[transition-state theory on optB88-vdW//r2SCAN+rVV10] methylated amorphous SiO2 with 2.8 Si-CH3/nm² and 1.4 OH/nm² (model of SiOCH), reaction O-H* + CoCp2 → O-Co(C5H5)* + CpH (CoCp2 = bis(cyclopentadienyl)cobalt) at a full inhibitor layer of acetic acid (bound by AcOH + OH* → C2H3O2* + H2O; 0.7 per nm²), 1.45 nm² periodic slab, gas held at 10 Pa (remark: not checked against measurements; from a constrained structure, not a true saddle; one patch of a glass that a learned potential made; the slab may have a lower form; the true top may be higher; with estimated vibrations): Arrhenius activation energy of the surface reaction starting from the adsorbed state at 250 °C = 1.55 eV, log10 of the forward rate constant from the adsorbed state (s⁻¹) at 250 °C = -2.9, lg(k_rev/s⁻¹), T = 250 °C = 7.1, log10 of the reaction probability at 250 °C = -12.9